First-principles data

formula	space group	method	result
Ta₂NiOsSe	P4/nmm, tetragonal	r²SCAN+rVV10	formation energy from the elements -0.39 eV atom⁻¹
Ba2YNbO6	Fm-3m	r2SCAN	bulk modulus B_0 148 GPa
Ge(AsO₄)(OH)·H₂O	P1̄, triclinic	r²SCAN+rVV10	magnetic moment per atom 0.00 μB/atom
mercury difluoride	Pmm2, orthorhombic	HSE06	calculated band gap 1.59 eV